First-principles data

1. P63/mmc MnBi(10-10) on Fm-3m Cs2PbCl6(110): r2SCAN+rVV10 (remark: this method failed a lab check: work of separation) separation work 0.939 J/m²
2. film of InGaO3 (11-20) on monoclinic Al2O3 (100): r2SCAN+rVV10 separation work 1.19 J/m², shortest nearest-neighbour distance across the interface 1.85 Å, interfacial dipole shift -0.981 eV
3. Fm-3m YP(100) on P21/c Co2Al9(001): r2SCAN+rVV10 separation work 1.72 J/m², shortest nearest-neighbour distance across the interface 2.35 Å, work function difference (YP minus Co2Al9) -0.392 eV
4. film of δ-NbN (100) on BaNiF6 (11-20): r2SCAN+rVV10 (remark: this method failed a lab check: work of separation) separation work 3.31 J/m²
5. film of Cu3Sn (001) on AlInP2 (001) [zincblende (100)]: r2SCAN+rVV10 (remark: this method failed a lab check: work of separation) separation work 1.25 J/m²
6. R-3 La4Ti3O12(0001) on P42/mnm TiO2(101), fit 2: r2SCAN+rVV10 separation work 1.21 J/m², shortest nearest-neighbour distance across the interface 1.80 Å, interfacial dipole shift -2.02 eV
7. film of MgSiAs2 (001) on BaSnO3 (100): r2SCAN+rVV10 separation work 1.75 J/m², shortest nearest-neighbour distance across the interface 2.03 Å, interfacial dipole shift 1.26 eV
8. film of LiNbO2 (0001) on Si2CN4 (100): r2SCAN+rVV10 separation work 0.740 J/m², shortest nearest-neighbour distance across the interface 1.95 Å, interfacial dipole shift -3.05 eV
9. film of Al (100) on Nb5Se4 (100), lattice match 4: r2SCAN+rVV10 separation work 0.863 J/m², shortest nearest-neighbour distance across the interface 2.60 Å, work function difference (Al minus Nb5Se4) 0.266 eV
10. P42/mnm GeO2(110) on Ibam Ba2ZnBi2(110): r2SCAN+rVV10 separation work 1.07 J/m², shortest nearest-neighbour distance across the interface 2.54 Å, interfacial dipole shift 3.31 eV
11. film of CuGaS2 (101) on GaS (0001): r2SCAN+rVV10 separation work 0.177 J/m², shortest nearest-neighbour distance across the interface 2.33 Å, interfacial dipole shift 0.722 eV
12. film of K2Se (111) on Sr3P2O8 (0001): r2SCAN+rVV10 separation work 0.973 J/m², shortest nearest-neighbour distance across the interface 2.74 Å, interfacial dipole shift 0.297 eV
13. interface between Ag (001) and MoN-terminated MoN (11−20): r2SCAN+rVV10 ideal work of separation (W_sep) 2.22 J/m², adhesion work (no more than twice the surface energy of the metal) 2.22 J/m², θc 44.3 °, interlayer distance at the interface 2.28 Å
14. film of cubic HfO2 (110) on Ga2AsP (100) [zincblende (110)]: r2SCAN+rVV10 separation work 0.874 J/m², shortest nearest-neighbour distance across the interface 1.87 Å, interfacial dipole shift -0.738 eV
15. film of CaTi2O4 (001) on Ba2OTe (001): r2SCAN+rVV10 (remark: this method failed a lab check: work of separation) separation work 0.541 J/m²
16. film of LaB6 (111) on Tl2BeF4 (100): r2SCAN+rVV10 (remark: this method failed a lab check: work of separation) separation work 0.727 J/m²
17. film of tetragonal HfO2 (101) on FeSe2 (010), lattice match 2: r2SCAN+rVV10 separation work 0.453 J/m², shortest nearest-neighbour distance across the interface 2.48 Å, interfacial dipole shift 0.350 eV
18. P63mc GaN(11-20) on Pnma Sb2S3(100): r2SCAN+rVV10 separation work 0.554 J/m², shortest nearest-neighbour distance across the interface 2.35 Å, interfacial dipole shift -0.141 eV
19. film of Pb2O3 (10-1) on AlInAs2 (112) [zincblende (110)]: r2SCAN+rVV10 separation work 1.74 J/m², shortest nearest-neighbour distance across the interface 1.74 Å, interfacial dipole shift -0.132 eV
20. film of BeSiN2 (010) on ZnO (10-10): r2SCAN+rVV10 separation work 2.15 J/m², shortest nearest-neighbour distance across the interface 1.69 Å, interfacial dipole shift 0.662 eV
21. film of CaMg2As2 (0001) on c-BN (100): r2SCAN+rVV10 separation work 2.21 J/m², shortest nearest-neighbour distance across the interface 1.99 Å, interfacial dipole shift -1.72 eV
22. film of cubic ZnS (110) on cubic CuI (110): r2SCAN+rVV10 separation work 0.161 J/m², shortest nearest-neighbour distance across the interface 2.26 Å, interfacial dipole shift -0.153 eV
23. film of Pd3B (010) on MoSe2 (0001): r2SCAN+rVV10 (remark: this method failed a lab check: work of separation) separation work 1.21 J/m²
24. film of Cu3TaSe4 (110) on Cu2GeSe3 (010): r2SCAN+rVV10 separation work 0.645 J/m², shortest nearest-neighbour distance across the interface 2.29 Å, interfacial dipole shift -0.0909 eV